Simulation summary

Ga,P-codoped polar orthorhombic Hf0.5Zr0.5O2 (Pca2₁) with 3.12% Ga and 3.12% P on the cation sites, σ = 0, Hf15Zr15GaPO64 SQS (one configuration), monodomain, direction 1 = longest axis, direction 3 = +P defined from the fluorite structure / hybrid DFT (HSE06) (remark: not checked against measurements) / elastic constant C11 283 GPa / elastic constant C22 366 GPa / elastic constant C33 371 GPa / elastic constant C23 127 GPa / elastic constant C13 86 GPa / elastic constant C12 107 GPa
wurtzite GaN doped with 4.17% Fe on the cation sites, single-domain, fully relaxed Ga46Fe2N48 supercell, one special quasi-random structure / DFT-LDA (remark: not checked against measurements) / elastic constant C11 359 GPa / elastic constant C12 139 GPa / elastic constant C13 104 GPa / elastic constant C33 401 GPa / elastic constant C44 93 GPa
La,W-codoped polar orthorhombic ZrO2 (Pca2₁) with 12.5% La and 6.25% W on the cation sites, σ = 0, Zr26La4W2O64 SQS (one configuration), monodomain, direction 1 = longest axis, direction 3 = +P defined from the fluorite structure / r2SCAN+rVV10 (remark: not checked against measurements) / elastic constant C11 279 GPa / elastic constant C22 326 GPa / elastic constant C33 326 GPa / elastic constant C23 124 GPa / elastic constant C13 94 GPa / elastic constant C12 117 GPa
lanthanum-substituted HfO2 in the ferroelectric o-phase (Pca21) with a cation doping level of 12.5%, a compensating vacancy concentration of 3.12% of O sites and sequential dopant filling of adjacent (001) cation layers, 0 GPa, relaxed Hf28La4O62 supercell, single domain, 1-axis on the long axis, 3-axis on the polarization vector as defined from cubic fluorite / DFT-LDA (remark: not checked against measurements; the polar phase is strongly distorted) / elastic constant C11 380 GPa / elastic constant C22 400 GPa / elastic constant C33 360 GPa / elastic constant C23 138 GPa / elastic constant C13 129 GPa / elastic constant C12 155 GPa